First-principles data

At the HSEsol level, AgIn3Sb2Te2 [P-4m2] shows a magnetization M of 0.00 μ_B/atom. At the PBEsol level, Zr3Co4Ge2Si2 [Immm] shows a magnetization M of 0.00 μ_B/atom. At the r²SCAN level, Bi3Te2Se [P-3m1] shows a magnetization M of 0.00 μ_B/atom. According to r²SCAN, Sr3(BO3)2 [Pnnm] has a magnetization M of 0.00 μ_B/atom.